DFT results

r2SCAN+rVV10 shifted to the HSE06 gap run on CsRbNa2Br4 (space group P2/m) finished: refractive index n (λ → ∞) = 1.66, high-frequency relative permittivity = 2.77, refractive index at a wavelength of 589 nm = 1.69, long-wavelength Δn = 0.012, optical anisotropy Δn (589 nm) = 0.014, V_d = 36
r2SCAN+rVV10 shifted to the HSE06 gap run on C16H12ClFN2 (space group P-1) finished: refractive index n (λ → ∞) = 1.84, high-frequency relative permittivity = 3.38, refractive index at a wavelength of 589 nm = 1.91, long-wavelength Δn = 0.239, optical anisotropy Δn (589 nm) = 0.295, lowest photon energy with direct absorption coefficient α_dir ≥ 1 μm⁻¹ = 2.74 eV